According to r2SCAN+U, SrMgNi(PO4)2 (P-1) has a gain of a spin spiral over the lowest collinear order of 0.0 meV per magnetic atom, a twist of the spin spiral of 0 ° per nm and an angle from collinear of the spiral's nearest spins that turn of 0.00 °.